{"formula": "tetragonal ZnMg2O3", "sg": "I4/mmm", "case": "+1.2% uniaxial strain along [110]", "xc": "r2SCAN", "lattice parameter along the a axis [Å]": 3.002, "unit-cell parameter c [Å]": 12.62, "mass density [g cm⁻³]": 4.731, "mean distance to the closest neighbouring atom [Å]": 2.095, "d_min(Zn–first shell) [Å]": 2.107, "d_max from Zn to its first coordination shell [Å]": 2.139}
{"formula": "monoclinic ThCaRb2O4", "sg": "P2/m", "case": "+2.4% biaxial strain in the (010) plane", "xc": "r2SCAN", "lattice parameter along the a axis [Å]": 6.322, "unit cell dimension b [Å]": 3.621, "unit-cell parameter c [Å]": 7.011, "mass density [g cm⁻³]": 5.504, "mean distance to the closest neighbouring atom [Å]": 2.509, "d_min(Th–first shell) [Å]": 2.300}
{"formula": "SrH2PbO2Br2", "sg": "Cm", "xc": "HSE06", "lattice parameter along the a axis [Å]": 11.62, "unit cell dimension b [Å]": 4.090, "unit-cell parameter c [Å]": 7.545, "mass density [g cm⁻³]": 5.082, "mean distance to the closest neighbouring atom [Å]": 1.799, "β (conventional cell) [degrees]": 117.1}
{"formula": "tetragonal YCaS2", "sg": "P4/mmm", "xc": "r2SCAN", "lattice parameter along the a axis [Å]": 3.948, "unit-cell parameter c [Å]": 5.591, "mass density [g cm⁻³]": 3.680, "mean distance to the closest neighbouring atom [Å]": 2.791}